At the PBE level, Y2TaNbO8 [P2] (-3% uniaxial strain along [010]) shows a mean atomic volume of 12.3 Å³/atom.

According to PBE, MnCoAlSi [No. 216] (+1.5% uniaxial strain along [111]) has a mean atomic volume of 11.3 Å³/atom.

According to SevenNet-l3i5 (machine-learned potential), ordered Al<sub>0.75</sub>In<sub>0.25</sub>N [No. 139] (-1.2% uniaxial strain along [001]) has a mean atomic volume of 9.7 Å³/atom.

According to PBE, K<sub>3</sub>BiSbCl<sub>9</sub> [No. 156] has a mean atomic volume of 34.3 Å³/atom.